Formula & Symmetry & System & Method & Electron-phonon coupling constant λ & Electrons' mean free path at 300 K [nm] \\
\hline
vanadium tungsten nitride (VW₂N₃) & Cm, No. 8 & on the lattice of TaW2N3 & GGA-PBEsol & 0.815 & 3.078 \\